With r²SCAN+rVV10, we obtain for WPtCl6 (P-1, #2) (remark: the magnetic order is undecided) a maximum local magnetic moment of 0.55 μB, a saturation magnetisation μ_0M_s of 0.01 T, an absolute value of the spin polarization at E_F of 15 % and a lowest energy among non-FM spin configurations, referenced to FM of 0.0 meV per magnetic atom. With r2SCAN, we obtain for CoFe3Y4B4 (P-4m2, #115) a bulk modulus K of 85 GPa. With r2SCAN, we obtain for the Ga8IrCo4(110) surface (P4/mmm, #123) a work function Φ of 4.5 eV. With r2SCAN, we obtain for the MnCoN2(110) surface (I-42d, #122) a work function Φ of 4.7 eV. With r2SCAN, we obtain for K4CdAsP (R3m) a net spin moment of 0.0 μB/atom. With HSE06+D3, we obtain for Nb2AlScTe6 (P-3m1, #164) an E_f of -0.7 eV atom⁻¹. With DD-r²SCANH with spin-orbit coupling, we obtain for calcite-type BaCO3 a computed band gap of 8.3 eV. Calculations on ZnScNb2N5 (P2/m) with r²SCAN+rVV10 yield an average volume per atom of 13 A^3/atom. Calculations on Fe2O5P (I4_1md, #109) with r²SCAN+U yield a largest altermagnetic splitting between spin-up and spin-down bands of 0.56 eV, a mean altermagnetic band splitting of 0.204 eV and an altermagnetic (AM) stabilisation energy ΔE = min(E_non-AM) − min(E_AM) of 25.7 meV per magnetic atom. Calculations on MgBeTe2 (I-42d) with r²SCAN+rVV10 yield a density of 4.37 g/cm^3, an energy relative to competing phases of 38 meV/atom and a cohesion energy of 3.38 eV atom⁻¹. Calculations on CoSbO4 (P2/c) with r²SCAN+U yield a net spin moment of 0.0 μB/atom. Calculations on the Cs4OCNCl3(211) surface (I4mm, #107) with r2SCAN yield a surface energy σ of 0.1 J/m^2. With r2SCAN, we obtain for the Cr3FeO8(100) surface (Cmmm, #65) a work function Φ of 6.4 eV. With r2SCAN, we obtain for Mn23Re6 (Fmm2, #42) a density of 10.11 g/cm^3, an energy relative to competing phases of 45 meV/atom, a cohesion energy of 4.09 eV atom⁻¹ and an electronic density of states at the Fermi level N(E_F) of 0.69 per eV per atom. Calculations on Os6B5 (P63/mmc) (no spin) with r2SCAN yield a bulk modulus K of 377 GPa. Calculations on the FeLuGe2(061) surface (Cmcm, #63) (ISPIN = 1) with PBEsol yield a surface energy σ of 1.1 J/m^2. Calculations on the (101) surface of K2NaScO3 (Cmme) with r2SCAN yield a surface energy σ of 0.7 J/m^2. Calculations on IrFe (P4/nmm, #129) with r2SCAN yield a net spin moment of 0.0 μB/atom. Calculations on VNb12O12 (Im-3m, #229) with r2SCAN yield a G of 125 GPa and an elastic modulus (E) of 319 GPa. Calculations on Al2SeO6 (P21212) with HSE06 yield a net spin moment of 0.0 μB/atom. With r²SCANh, we obtain for Tc4Li3ON7 (P6_3mc, #186) a computed band gap of 0.5 eV. Calculations on ZrMnO3 (R3c, #161) with HSE06 yield a computed minimum direct band gap of 4.56 eV. Calculations on GaMn2Ta3N (Fd-3m, #227) with r2SCAN yield a density of 12.80 g/cm^3, an energy relative to competing phases of -16 meV/atom, a cohesion energy of 6.01 eV atom⁻¹ and an electronic density of states at the Fermi level N(E_F) of 0.54 per eV per atom. Calculations on Li3Mn2C3O9F (Cc, #9) with r²SCAN+U yield an E_f of -2.0 eV atom⁻¹. With r2SCAN, we obtain for Fe5Ag2NaS9 (P2_1, #4) an E_f of -0.6 eV atom⁻¹. With r2SCAN, we obtain for the CuAu-I-type PtMn(102) surface a work function Φ of 4.1 eV. Calculations on Mo2SiO7 (P2, #3) with r²SCAN+rVV10 yield an average volume per atom of 12 A^3/atom. Calculations on Sc3Si (Cmcm) with r2SCAN yield a maximum local magnetic moment of 0.30 μB, a saturation magnetisation μ_0M_s of 0.00 T, an absolute value of the spin polarization at E_F of 0.00 % and a lowest energy among non-FM spin configurations, referenced to FM of -23.9 meV per magnetic atom. Calculations on the (121) surface of BiInO3 (Pbam) with r2SCAN yield a surface energy σ of 0.9 J/m^2. With HSE06, we obtain for Mg5I2O12 (R-3, #148) a computed band gap of 4.0 eV. With r2SCAN, we obtain for Mo3B (Pnma, #62) an E_f of -0.2 eV atom⁻¹. As measured, SiO2 (amorphous) has a mean surface energy of 0.259 J/m² (296 K, surface in air, HF solution calorimetry). With r²SCAN+rVV10, we obtain for the (001) surface of SiO2 (Cmc21) (remark: may be polar) a surface energy σ of 1.5 J/m^2.